When Fe2Y6Ge (Immm, No. 71) is calculated with DFT (r2SCAN), the Bader volume averaged over Y sites is 21.8 Å^3, the Bader volume averaged over Fe sites is 28.3 Å^3 and the Bader volume averaged over Ge sites is 40.6 Å^3.
We ran DFT (r2SCAN) on Ta3SnSe6 (P63/mcm, No. 193) and found that its average Sn Bader charge is 1.02 e, its average Ta Bader charge is 1.52 e and its average Se Bader charge is -0.93 e.
When FeMn2O5 (Cmcm, No. 63) is calculated with r2SCAN+U, the average Mn Bader charge is 1.93 e, the average Fe Bader charge is 1.91 e and the average O Bader charge is -1.15 e.
When PdNiCa2N (P4/mmm, No. 123) is calculated with DFT (r2SCAN), the calculated energy band gap is 0.00 eV.
When Ag2SrSe2 (R-3m, No. 166) is calculated with DFT (r2SCAN), the electron effective mass m* is 0.12 m0.
When Sr4RhCuZn2 (P-6m2) is calculated with r2SCAN+rVV10, the Re εr at 633 nm wavelength is -7.0 and the absorptive part ε2 of the complex permittivity for 633 nm light is 8.8.
We ran DFT (r2SCAN) on TcTa (Pm-3m, No. 221) and found that its Re εr at 633 nm wavelength is 32 and its absorptive part ε2 of the complex permittivity for 633 nm light is 37.
When BeLi2GeSe4 (I-4, No. 82) is calculated with r2SCAN shifted to the HSE06 gap, the no(589 nm) is 2.48 and the refractive index n in the crystallographic c direction at λ = 589 nm is 2.53.